Calculated properties

## hexagonal BaAu$_2$(11$\bar{2}$0) (P6/mmm), slab thickness = 12.0 Å
PET-OMat-S (machine-learned potential) results
surface energy per unit area: 0.53 J/m^2

## In2PSb (R3m), (11-20) surface, 4.4 Å film
r2SCAN results
remark: doubtful: it includes the strain energy of another functional's geometry
surface energy per unit area: 0.40 J/m^2

## tetragonal Ni$_3$Fe(100) (I4/mmm), slab thickness = 7.0 Å
EAM (force field) results
surface energy per unit area: 1.82 J/m^2

## tetragonal CuPt(110) (P4/mmm), slab thickness = 3.9 Å
MEAM (force field) results
surface energy per unit area: 1.98 J/m^2

## InGaAl₂N₄(010) (Cm), film thickness 8.1 Å
LDA results
remark: doubtful: it includes the strain energy of another functional's geometry
surface energy per unit area: 2.05 J/m^2

## rock-salt InP(110), slab thickness = 7.8 Å
PBEsol results
remark: doubtful: it includes the strain energy of another functional's geometry
surface energy per unit area: 0.70 J/m^2
measured: InP (F-43m): surface energy = 0.86 J/m² ((110) face, fracture surface energy)

## tetragonal ordered Ge$_{0.5}$Si$_{0.5}$O$_2$(100) (P$\bar{4}$2$_1$m), slab thickness = 4.4 Å
PBE results
remark: doubtful
surface energy per unit area: 0.23 J/m^2

## rock-salt ZrN(001), slab thickness = 9.1 Å
SevenNet-0 (machine-learned potential) results
surface energy per unit area: 1.01 J/m^2

## tetragonal ThSb$_2$(100) (P4/nmm), slab thickness = 6.5 Å
PBEsol results
surface energy per unit area: 1.19 J/m^2

## monoclinic TiW$_4$(100) (C2/m), slab thickness = 6.5 Å
PET-OMat-S (machine-learned potential) results
surface energy per unit area: 3.36 J/m^2

## B20 RuSi(001), slab thickness = 4.7 Å
SevenNet-l3i5 (machine-learned potential) results
surface energy per unit area: 1.86 J/m^2

## Ga2AlPAs2 (P3m1), (11-20) surface, 7.9 Å film
PET-OMAD-S (machine-learned potential) results
surface energy per unit area: 0.74 J/m^2

## GaAs(110), slab thickness = 6.0 Å
LDA (VWN) results
remark: doubtful: it includes the strain energy of another functional's geometry
surface energy per unit area: 0.84 J/m^2
measured: surface energy = 0.87 J/m² ((110) face, fracture energy, fracture experiments)

## TiPtSi (Pnma), (010) surface, 3.8 Å film
PET-OMat-S (machine-learned potential) results
surface energy per unit area: 2.04 J/m^2

## InN(11$\bar{2}$0), slab thickness = 7.2 Å
MACE-MPA-0+D3(BJ) (machine-learned potential) results
surface energy per unit area: 1.60 J/m^2

## tetragonal Mg$_2$SnSiN$_4$(100) (I$\bar{4}$), slab thickness = 4.7 Å
PET-OMat-S (machine-learned potential) results
surface energy per unit area: 1.51 J/m^2

## cubic Co(001) (Fd$\bar{3}$m), slab thickness = 6.0 Å
MACE-MPA-0 (machine-learned potential) results
surface energy per unit area: 2.40 J/m^2
measured: Co (Fm-3m): mean surface energy = 2.282 J/m² (high temperature, near melting point)

## orthorhombic W$_2$MoSi$_6$(001) (Fmmm), slab thickness = 13.6 Å
PET-OMAD-S (machine-learned potential) results
surface energy per unit area: 2.22 J/m^2

## tetragonal ordered PbS$_{0.5}$Se$_{0.5}$(100) (P4/nmm), slab thickness = 6.4 Å
SevenNet-l3i5 (machine-learned potential) results
surface energy per unit area: 0.42 J/m^2

## Pt2SiGe (Pmc21), (010) surface, 12.2 Å film
PET-OMat-S (machine-learned potential) results
surface energy per unit area: 1.48 J/m^2

## orthorhombic ordered Hf$_{0.5}$Ti$_{0.5}$O$_2$(100) (Pmma), slab thickness = 3.9 Å
PBE results
remark: doubtful: it includes the strain energy of another functional's geometry
surface energy per unit area: 0.72 J/m^2

## tetragonal TaVN(100) (P4/nmm), slab thickness = 4.6 Å
PBEsol results
surface energy per unit area: 3.20 J/m^2

## orthorhombic CsCuO(100) (Cmcm), slab thickness = 5.9 Å
PBEsol results
surface energy per unit area: 0.18 J/m^2

## hexagonal Hf$_3$As$_2$S$_3$(10$\bar{1}$0) (P$\bar{6}$2m), slab thickness = 12.4 Å
PW91 results
remark: doubtful: it includes the strain energy of another functional's geometry
surface energy per unit area: 1.35 J/m^2

## trigonal MgHgZnS$_3$(11$\bar{2}$0) (P3m1), slab thickness = 4.0 Å
PBE results
surface energy per unit area: 0.34 J/m^2

## orthorhombic ordered Cd$_{0.5}$Zn$_{0.5}$Se(010) (Pmc2$_1$), slab thickness = 21.6 Å
Stillinger-Weber (force field) results
surface energy per unit area: 0.72 J/m^2

## monoclinic CaMgC$_2$N$_4$(010) (C2/m), slab thickness = 6.9 Å
PET-OMAD-S (machine-learned potential) results
surface energy per unit area: 0.61 J/m^2

## trigonal InGaAlP$_3$(11$\bar{2}$0) (P3m1), slab thickness = 7.9 Å
PET-OMat-S (machine-learned potential) results
surface energy per unit area: 0.67 J/m^2

## tetragonal KMnP(100) (P4/nmm), slab thickness = 5.7 Å
PBE results
remark: not the ground state
surface energy per unit area: 0.65 J/m^2

## wurtzite CdTe(10$\bar{1}$0), slab thickness = 4.0 Å
PET-OMat-S+D3(BJ) (machine-learned potential) results
surface energy per unit area: 0.31 J/m^2

## rhombohedral Sr$_2$NI(11$\bar{2}$0) (R$\bar{3}$m), slab thickness = 4.0 Å
CHGNet 0.3.0 (machine-learned potential) results
surface energy per unit area: 0.24 J/m^2

## A-type Y$_2$O$_3$(0001) (P$\bar{3}$m1), slab thickness = 11.8 Å
PBE results
surface energy per unit area: 0.71 J/m^2
measured: Y2O3 (cubic, Ia-3): mean surface energy = 1.66 J/m² (surface enthalpy)